First-principles data

cubic ZnNbTi2 (Fm-3m) was studied in r²SCAN, where its modulus of elasticity in shear equals 39 GPa and its modulus of elasticity equals 105 GPa.